SevenNet-l3i5 (machine-learned potential) run on MgZnGe2O6 (R3) finished: elastic tensor component C44 = 47.18 GPa
EAM (force field) run on FeCo2Ni4 (R-3m) finished: elastic tensor component C44 = 58.39 GPa
MACE-MPA-0 (machine-learned potential) run on PtPdNi2Si2 (P3m1) finished: elastic tensor component C44 = 41.16 GPa, Voigt-Reuss-Hill Poisson ratio ν_VRH = 0.377, vL (polycrystal) = 4.420 km s⁻¹, polycrystalline shear wave velocity = 1.966 km s⁻¹, ΘD (elastic) = 276.5 K
Stillinger-Weber (force field) run on CdHgZn2S4 (P3m1) finished: elastic tensor component C44 = 26.29 GPa, Voigt-Reuss-Hill Poisson ratio ν_VRH = 0.326, vL (polycrystal) = 4.861 km s⁻¹, polycrystalline shear wave velocity = 2.471 km s⁻¹, ΘD (elastic) = 293.2 K
MACE-MPA-0 (machine-learned potential) run on HfTaC2 (P4/mmm) finished: elastic tensor component C44 = 211.6 GPa, Voigt-Reuss-Hill Poisson ratio ν_VRH = 0.216, vL (polycrystal) = 6.862 km s⁻¹, polycrystalline shear wave velocity = 4.132 km s⁻¹, ΘD (elastic) = 597.7 K
DFT (PBE) run on ZnHfO3 (R3c) finished: elastic tensor component C44 = 74.93 GPa, Voigt-Reuss-Hill Poisson ratio ν_VRH = 0.297, vL (polycrystal) = 5.719 km s⁻¹, polycrystalline shear wave velocity = 3.073 km s⁻¹, ΘD (elastic) = 448.1 K
SevenNet-0 (machine-learned potential) run on TaV2Co6Ni3 (R-3m) finished: elastic tensor component C44 = 51.21 GPa, highest zone-center phonon frequency of the computed cell = 288.8 cm^-1, mixing enthalpy with respect to R-3m VCo2Ni and R-3m TaCo2Ni = 25.44 meV/atom, Voigt-Reuss-Hill Poisson ratio ν_VRH = 0.372, vL (polycrystal) = 5.561 km s⁻¹, polycrystalline shear wave velocity = 2.507 km s⁻¹
PET-OMat-S (machine-learned potential) run on MgZnSe2 (P63mc) finished: elastic tensor component C44 = 17.25 GPa
PET-OMat-S (machine-learned potential) run on Ag2In3 (P-3m1) finished: elastic tensor component C44 = 6.03 GPa
SevenNet-0 (machine-learned potential) run on InAlO3 (R3c) finished: elastic tensor component C44 = 71.95 GPa, Voigt-Reuss-Hill Poisson ratio ν_VRH = 0.284, vL (polycrystal) = 6.722 km s⁻¹, polycrystalline shear wave velocity = 3.692 km s⁻¹, ΘD (elastic) = 558.5 K
MACE-MPA-0 (machine-learned potential) run on aluminum nitride (AlN) finished: elastic tensor component C44 = 101.4 GPa, Voigt-Reuss-Hill Poisson ratio ν_VRH = 0.246, vL (polycrystal) = 10.00 km s⁻¹, polycrystalline shear wave velocity = 5.805 km s⁻¹, ΘD (elastic) = 871.0 K [experimental value: C44 124.6 GPa (single crystal, ultrasonic pulse-echo), Poisson's ratio 0.25 (ceramic, 298 K), longitudinal speed of sound 10.4 km/s, transverse speed of sound 6333 m/s (wurtzite), Debye temperature 950 K (wurtzite, 0 K, calorimetric)]
PET-OMAD-S (machine-learned potential) run on WMoN2 (P3m1) finished: elastic tensor component C44 = 56.98 GPa
DFT (PBE) run on Sc2AlN3 (I4/mmm) finished: elastic tensor component C44 = 178.0 GPa
PET-OMat-S (machine-learned potential) run on CeNi2SiGe (I4mm) finished: elastic tensor component C44 = 51.38 GPa, Voigt-Reuss-Hill Poisson ratio ν_VRH = 0.315, vL (polycrystal) = 5.045 km s⁻¹, polycrystalline shear wave velocity = 2.620 km s⁻¹, ΘD (elastic) = 345.9 K
PET-OMAD-S (machine-learned potential) run on InAlSb2 (I-42d) finished: elastic tensor component C44 = 30.88 GPa, Voigt-Reuss-Hill Poisson ratio ν_VRH = 0.286, Vickers hardness HV from an empirical formula = 3.531 GPa, vL (polycrystal) = 3.928 km s⁻¹, polycrystalline shear wave velocity = 2.151 km s⁻¹, ΘD (elastic) = 225.7 K
PET-OMAD-S+D3(BJ) (machine-learned potential) run on Cs5AgS3 (P-62m) finished: elastic tensor component C44 = 1.85 GPa, highest zone-center phonon frequency of the computed cell = 255.8 cm^-1, Voigt-Reuss-Hill Poisson ratio ν_VRH = 0.387, vL (polycrystal) = 2.150 km s⁻¹, polycrystalline shear wave velocity = 0.924 km s⁻¹, ΘD (elastic) = 94.72 K
PET-OMat-S+D3(BJ) (machine-learned potential) run on CdI2-type hafnium diselenide finished: elastic tensor component C44 = 16.81 GPa, Voigt-Reuss-Hill Poisson ratio ν_VRH = 0.209
MACE-MPA-0 (machine-learned potential) run on Nb3Mo3Al2C4 (P-3m1) finished: elastic tensor component C44 = 116.0 GPa, Voigt-Reuss-Hill Poisson ratio ν_VRH = 0.266
PET-OMat-S (machine-learned potential) run on BaCoNiAs2 (I-4m2) finished: elastic tensor component C44 = 35.19 GPa
MACE-MPA-0 (machine-learned potential) run on MgCd2Zn3O6 (P3m1) finished: elastic tensor component C44 = 23.91 GPa
MACE-MPA-0 (machine-learned potential) run on InAl2GaO6 (R3) finished: elastic tensor component C44 = 89.43 GPa, highest zone-center phonon frequency of the computed cell = 671.5 cm^-1, mixing enthalpy with respect to R3 InGa3O6 and R3 InAl3O6 = 0.557 meV/atom, Voigt-Reuss-Hill Poisson ratio ν_VRH = 0.281, vL (polycrystal) = 7.618 km s⁻¹, polycrystalline shear wave velocity = 4.203 km s⁻¹
EAM (force field) run on Co2FeAl (P4/mmm) finished: elastic tensor component C44 = 93.14 GPa
PET-MAD-S 1.6+D3(BJ) (machine-learned potential) run on HfZrTiS6 (R3) finished: elastic tensor component C44 = 10.48 GPa, Voigt-Reuss-Hill Poisson ratio ν_VRH = 0.234
MACE-MPA-0 (machine-learned potential) run on Sn3Si4 (R3m) finished: elastic tensor component C44 = 23.93 GPa
PET-OMAD-S (machine-learned potential) run on BaCuGaP2 (I-4m2) finished: elastic tensor component C44 = 21.35 GPa
MACE-MPA-0+D3(BJ) (machine-learned potential) run on In3Ga2P2As3 (R3m) finished: elastic tensor component C44 = 22.56 GPa, Voigt-Reuss-Hill Poisson ratio ν_VRH = 0.320, Vickers hardness HV from an empirical formula = 3.882 GPa
PET-MAD-S 1.6 (machine-learned potential) run on Si3GeSn2 (I-4m2) finished: elastic tensor component C44 = 46.67 GPa
PET-MAD-S 1.6 (machine-learned potential) run on AuCuSnBi (P3m1) finished: elastic tensor component C44 = 25.84 GPa
DFT (r2SCAN) run on thorium germanate (ThGeO4) (I41/amd) finished: elastic tensor component C44 = 55.34 GPa, highest zone-center phonon frequency of the computed cell = 826.9 cm^-1, Voigt-Reuss-Hill Poisson ratio ν_VRH = 0.350, vL (polycrystal) = 5.861 km s⁻¹, polycrystalline shear wave velocity = 2.815 km s⁻¹, ΘD (elastic) = 387.4 K
DFT (PBEsol) run on NaZnAs (P4/nmm) finished: elastic tensor component C44 = 21.47 GPa, Voigt-Reuss-Hill Poisson ratio ν_VRH = 0.264, vL (polycrystal) = 4.027 km s⁻¹, polycrystalline shear wave velocity = 2.279 km s⁻¹, ΘD (elastic) = 278.3 K
GFN1-xTB (tight binding) run on In7AlN8 (P-42m) finished: elastic tensor component C44 = 39.07 GPa, Voigt-Reuss-Hill Poisson ratio ν_VRH = 0.318, Vickers hardness HV from an empirical formula = 4.944 GPa
PET-MAD-S 1.6+D3(BJ) (machine-learned potential) run on ZrSn3Se8 (P-3m1) finished: elastic tensor component C44 = 10.24 GPa, Voigt-Reuss-Hill Poisson ratio ν_VRH = 0.269